Computed values

- IrNi2Cu (Pmmm), (110) surface, 4.2 Å film: PW91 DOS near E<sub>F</sub> (about ±0.2 eV) 1.949 states/eV per atom
- ferric oxide (Fe<sub>2</sub>O<sub>3</sub>) (#167): PBEsol DOS near E<sub>F</sub> (about ±0.2 eV) 0.800 states/eV per atom, DOS spin polarization near E<sub>F</sub> -97.96 %, largest atomic spin magnetic moment 0.933 μB [measured: ordered moment 5 μB (α, corundum, for Fe, approximate, neutron diffraction)]